Computed values

According to CCSD(T)//ωB97X-D3(BJ), SnH2F⁺ formation from gas-phase SnH2F2 (e⁻ + SnH2F2 → SnH2F⁺ + F + 2e⁻) (remark: not checked against measurements) has a reaction threshold energy from thermochemistry at 0 K of 13.17 eV. According to DLPNO-CCSD(T)/CBS//B3LYP-D4 plus ωB97M-V/SMD solvation, the aq. reaction producing BH2(NH2) + SiF(OH)3 from Si(OH)3(NHBH2) + HF (undissociated species, c = 1 mol/L, pure H2O as implicit solvent only) (remark: ωB97M-V favors borates' fluorination far too much, to judge by measurements; the continuum hydrates HF too weakly) has a Gibbs free energy of reaction at 25 °C of -91.1 kJ/mol. At the r2SCAN level, an O atom (bonded to 1 In, 1 Ga and 2 Zn; 3.96 Å from the defect) at interstitial H (charge +1; as a hydroxyl; nearest metals Ga at 2.3 Å, Ga at 2.7 Å, Zn at 2.7 Å, In at 2.8 Å and Zn at 3.0 Å) in amorphous InGaZnO4 generated with a cooling rate of 270 K/ps (remark: such values missed their lab check; a learned potential made the glass) shows a C_Q (e²qQ/h) of ¹⁷O of -3.04 MHz and an electric field gradient asymmetry parameter of 0.51. At the transition-state theory on optB88-vdW//r2SCAN+rVV10 level, the reaction hexyne → C6H10(HO)* (in which the surface's Si-O bond parts, with what it took from the surface in brackets; hexyne = 3-hexyne) on amorphous SiO2 surface with an OH density of 4.1 nm⁻² (in-plane cell area 1.45 nm², pressure of the gas 10 Pa) (remark: r2SCAN+rVV10 missed its lab check on sticking probabilities; one patch of a glass that a learned potential made; the slab has a lower form; with estimated vibrations) shows a log10 of the forward rate constant from the adsorbed state (s⁻¹) at 250 °C of -7.0. According to PBEsol, lanthanum-doped wurtzite AlN (8.33% of cation sites) ((0001) thin film under +3% biaxial strain, one quasirandom Al44La4N48 supercell) (remark: the same calculation in r2SCAN+rVV10 missed its lab check) has a basal-plane high-frequency permittivity ε_∞,11, 3 ∥ c of 5.18 and an optical dielectric constant along the c-axis of 5.31. At the PBEsol on HSE06 geometries level, a Fe-for-Ga substitution adjacent to H in an interstitial position (Fe_{Ga}–H_{i}) in wurtzite GaN (space group P6_3mc) (defect charge +1, electron spin 5/2, point symmetry close to C_3v) shows a total spin population on the Fe atoms of 3.64 electrons, a total spin population on the Ga atoms of 0.17 electrons, a total spin population on the H atoms of 0.05 electrons and a total spin population on the N atoms of 1.14 electrons. At the LAK on r2SCAN geometries level, an O atom (bonded to 1 In and 2 Zn; 3.00 Å from the defect) at interstitial H (charge -1; as a hydroxyl; nearest metals In at 2.6 Å, In at 2.7 Å, In at 3.0 Å, Zn at 3.0 Å and In at 3.2 Å) in amorphous oxide with a metal composition of In:Ga:Zn = 4:2:3 (remark: such values missed their lab check; a learned potential made the glass; metals trap two of the electrons, and in HSE06 such forms are almost never as stable as charge +1) shows a C_Q (e²qQ/h) of ¹⁷O of 3.88 MHz. At the HSE06 level, N in an interstitial position (N_{i}) in C (space group Fd-3m) (charge 0, spin 1/2, about C2v symmetry, nucleus: C with 4 C at 1.50 to 1.55 Å, 2.22 Å from the atom with the most spin, mean of 4 alike) shows a ¹³C isotropic hyperfine parameter a_iso of 37.8 MHz, a b(¹³C) (where A∥ = a + 2b) of 3.73 MHz, a N↑ − N↓ in the atom's Voronoi cell of 0.031 electrons, a s-orbital spin population in the atom's PAW sphere of 0.005 electrons and a PAW-sphere p spin population of the atom of 0.016 electrons. According to B2GP-PLYP-D3(BJ)//ωB97X-D3(BJ), the electron-induced heterolysis InCl(NH2)2 → InCl(NH2)⁺ + NH2⁻ in the gas phase (remark: not checked against measurements) has a reaction threshold energy from thermochemistry at 0 K of 9.73 eV. At the r2SCAN+rVV10 level, the reaction B-N + H2O → B-OH + H-N of one molecule with one B-N bond in amorphous SiBCN containing 8 atomic percent hydrogen (modeled as Si28B24N54C8H10) (for one representative 1.43 Å B–N bond, attacked B coordinated by 3 N, leaving N by 3 B, at 111° and 123° to the breaking bond) (remark: the glass is a bond-switching model; this glass's gap and easiest reactions may be those of defects; the attacked bond doesn't fully break) shows a ΔZPE‡ relative to the separated gas molecule and glass host of -0.01 eV and a zero-point energy correction to the reaction energy (relative to the free gas and the empty glass) of 0.13 eV. At the scalar-relativistic LDA level, an isolated neutral N–Ca atom pair (lowest electronic state found, classical scattering, repulsive part of the potential, vs. center-of-mass energy) (remark: not checked against measurements; the basis may hold a barely bound electron too tightly) shows a diffusion cross section at 300 eV of 1.16 Å², a diffusion cross section at 1000 eV of 0.508 Å² and a diffusion cross section at 3000 eV of 0.201 Å². At the HSE06 level, a Sb-for-Al substitution (Sb_{Al}) in α-Al2O3 (space group R-3c) (charge +1, spin 1/2, about C3 symmetry, nucleus: Al with 6 O at 1.83 to 2.00 Å, 3.47 Å from the atom with the most spin, mean of 3 alike) (remark: this charge is never the stable one) shows a quadrupole coupling constant C_Q(²⁷Al) of -3.38 MHz, an asymmetry parameter η of 0.80 and a N↑ − N↓ in the atom's Voronoi cell of 0.000 electrons. At the RPBE ΔSCF on r2SCAN+rVV10 geometries level, a surface Ru atom (bonded to 9 Ru, and to C of the adsorbate; 1.2 Å below the adsorbate-free surface's top heavy atom; one of 2 alike) beside reacted GaMe3 (split into CH3Ga (on Ru) and 2 × CH3 (on Ru)) on Ru(0001) with one hcp-bound O atom per four top-layer Ru atoms (2×2 periodicity) (surface concentration Γ = 0.99 nm⁻²) (remark: its lab check passed, but had no case like this; other products may be lower) shows a Ru 3d5/2 binding energy (referenced to the Fermi level, calibrated to one measured line) of 279.65 eV and a ΔE_B(Ru 3d5/2) relative to the substrate line of -0.34 eV. At the r2SCAN+rVV10 level, the reaction Mo(NtBu)2(NMe2)2 → C12H29MoN4* + H* (by C-H scission; Mo(NtBu)2(NMe2)2 = bis(tert-butylimido)bis(dimethylamido)molybdenum) on bare (111) face of copper (cell footprint 1.48 nm²) shows a d_TS(C–H) of the bond cleaved in the reaction of 1.75 Å and a lower limit of the transition-state imaginary frequency of 747 1/cm. According to ωB97M-V/C-PCM//B3LYP-D4, HF2⁻-induced rupture of the Ge–O linkage of Ge(OH)3-OH in aqueous medium (3 extra explicit H2O, [etchant] = 1 M, associative pathway) (remark: this method missed its lab check) has a G(reactant complex) − G(separated reactants) at 25 °C of 4.9 kJ/mol, a ΔG‡(TS1) vs. separated reactants (Ge–F formation, 25 °C) of 16.2 kJ/mol, a Gibbs free energy at 25 °C of adduct intermediate Int1 referenced to the infinitely separated reactants of -4.3 kJ/mol, a free energy at 25 °C of the second activated complex (2 hydrogen transfers) relative to the sum of the individual reactant free energies of 14.6 kJ/mol, a Gibbs energy ΔG of the 2nd intermediate (addition complex) relative to the infinitely separated reactants at 25 °C of 8.2 kJ/mol and a Gibbs free energy of TS3 (Ge-O bond cleavage) relative to the separated reactants at 25 °C of 12.2 kJ/mol. At the r2SCAN ΔSCF on r2SCAN+rVV10 geometries level, a C atom (bonded to H, 2 C and Ru; one of 6 alike) of intact adsorbed (benzene)(1,3-cyclohexadiene)ruthenium on Mo(110) with half a monolayer of O adsorbed at three-fold hollows in a (2×1) pattern (surface concentration Γ = 0.89 nm⁻²) (remark: not checked against measurements; partly dissociated, with a bond stretched by over 18%; at best metastable, as a reacted form is lower) shows a core-level C 1s binding-energy shift (relative to C bonded to H, 2 C and Ru in gaseous Ru(C6H6)(chd), 1.42, 1.43 and 2.13 Å from its heavy neighbours, after adding the adsorbate-free surface's work function) of -0.34 eV, an initial-state part of the C 1s shift (relative to C bonded to H, 2 C and Ru in gaseous Ru(C6H6)(chd), 1.42, 1.43 and 2.13 Å from its heavy neighbours, after adding the adsorbate-free surface's work function) of 1.65 eV and a final-state (screening) part of the C 1s shift (relative to C bonded to H, 2 C and Ru in gaseous Ru(C6H6)(chd), 1.42, 1.43 and 2.13 Å from its heavy neighbours, after adding the adsorbate-free surface's work function) of -1.99 eV. According to r2SCAN, interstitial W in HfO2 (space group Pca21) has a QTAIM charge of the W atom with the defect in the +6 charge state of 3.05 e, a QTAIM charge of the W atom with the defect in the +5 charge state of 2.71 e, a QTAIM charge of the W atom with the defect in the +4 charge state of 2.34 e, a QTAIM charge of the W atom with the defect in the +3 charge state of 1.96 e, a QTAIM charge of the W atom with the defect in the +2 charge state of 1.56 e and a QTAIM charge of the W atom with the defect in the +1 charge state of 1.25 e. At the r2SCAN+rVV10 level, zinc blende AlN with Ca on 12.5% of the cation sites and Zr on 12.5% of the cation sites (stress-free, one quasi-random Al36Ca6Zr6N48 cell) shows a V per cation of 23.50 Å³. At the HSE06 on r2SCAN geometries level, a Ga atom (bonded to 5 O at 1.86 to 2.05 Å) in amorphous oxide with a metal composition of In:Ga:Zn = 3:1:1 (quenched structure 2, no defects) (remark: such values missed their lab check; a learned potential made the glass; the sign means little, as η is near 1) shows a NQCC C_Q for Ga-71 of 7.8 MHz. According to r2SCAN+rVV10, tetragonal (P42/nmc) HfO2 with Al on 6.25% of the cation sites, compensating vacancies on 1.56% of the O sites and uncompensated vacancies on 3.12% of the O sites (stress-free, one quasi-random Hf30Al2O61 cell) (remark: the tetragonal cell is distorted, and is tetragonal only on average) has a V per cation of 32.64 Å³. According to PBEsol + Landauer transport, C replacing Si at a (011) twin boundary in NiSi (MnP-type) (number of solute atoms per unit GB area = 1.51 nm⁻²) (remark: the same calculation in r2SCAN missed its lab check on pure metals' clean boundaries; may not be converged) has an increase in resistance-area product over the clean boundary of -0.010 fΩ m², a resistance-area product of 1.77 fΩ m², a mean electron reflectivity of 50.3 % and a specific Landauer conductance (per unit area) of 0.2834 ×10¹⁵ S/m². According to PBEsol on rescaled r2SCAN geometries, C_{i} diffusion in TaN (space group P-6m2) (at the energy minimum C displaces one N atom and sits on its lattice site) (remark: not checked against measurements; a lower path may have been missed) has a classical (001) in-plane migration barrier (no ZPE) of 2.42 eV and an E_m in the (001) plane (incl. r2SCAN ZPE) of 2.35 eV. According to harmonic transition-state theory on r2SCAN+rVV10//rev-vdW-DF2, the reaction CCHCHC* → CHCHC* + C* on Mo/Si-terminated tetragonal MoSi2(110) (remark: the same calculation in rev-vdW-DF2 missed its lab check on barriers; the surface itself rearranges; a much lower path may exist) has a log10(k_f/s⁻¹) at 200 °C of -9.5, a log10(k_f/s⁻¹) at 300 °C of -5.5, a log10(k_f/s⁻¹) at 400 °C of -2.7 and a 300 °C reverse rate constant per site at unit coverages, log10(k/s⁻¹) of -6.5. According to HSE06//r2SCAN+rVV10, the removal of one surface atom as SiCl2(g) on Si(110)-H surface (one H on each top Si atom) at an adsorbed HCl coverage of 2.4 per nm² (simulation cell with a 1.25 nm² cross-section parallel to the surface) (remark: not checked against measurements; a rebuilt layer, which a real surface needn't reach; an upper bound) has an E_rem, lowest value among the sites found, any ligands sourced from the surface of 1.55 eV.